Simulation summary

When ZrVN2 (R-3m, no. 166) (8 GPa) is calculated with vdW-DF-cx, the theoretical band gap is 0.0 eV.